Hf2TiVO8 in C2/m was studied in DFT (r2SCAN), where its ΔEf equals -3.40 eV/atom. Mo4Co2CuNi in Pmm2 was studied in SOGGA (remark: doubtful: it includes the strain energy of another functional's geometry), where its ΔEf equals 0.06 eV/atom.